Q: What does PBEsol ΔSCF on r²SCAN+rVV10 geometries give for a surface W atom (bonded to 10 W, and to 2 C of the adsorbate; 0.1 Å above the adsorbate-free surface's top heavy atom; one of 2 alike) beside intact adsorbed aniline on W(110) (clean surface) (adsorption density 0.88 nm⁻²) (remark: its lab check passed, but had no case like this)?
A: The BE(W 4f7/2) relative to the Fermi edge with single-line experimental calibration is 31.28 eV and the ΔEB(W 4f7/2) relative to the substrate line is -0.12 eV.